Simulation summary

According to r2SCAN + SOC, SrSn (Cmcm) (r2SCAN structure, axes c < a < b) has a ⟨v_F⟩ of 5.22 ×10⁵ m/s.